MS-B86bl run on Pd10Mn (C2/m) finished: magnetization M = 0.6 μ_B/atom
N12 run on TlKCl2 (R-3m) finished: calculated bandgap = 3.9 eV